Computed values

r2SCAN gives a technetium-for-hafnium substitution in monoclinic hafnium dioxide (net charge +3 e) (remark: such values missed their lab check) an initial-state O 1s binding-energy shift from the perfect crystal (one atom 1.8 Å from the defect's centre, the lower in value of 2 sorts there) of 2.60 eV, an initial-state O 1s binding-energy shift from the perfect crystal (one atom 1.8 Å from the defect's centre, the higher in value of 2 sorts there) of 2.94 eV, an initial-state O 1s binding-energy shift from the perfect crystal (one atom 1.9 Å from the defect's centre, the lower in value of 2 sorts there) of 1.95 eV, an initial-state O 1s binding-energy shift from the perfect crystal (one atom 1.9 Å from the defect's centre, the higher in value of 2 sorts there) of 2.20 eV, an initial-state O 1s binding-energy shift from the perfect crystal (one atom 2.0 Å from the defect's centre) of 1.64 eV and an initial-state O 1s binding-energy shift from the perfect crystal (one atom 2.2 Å from the defect's centre) of 1.17 eV.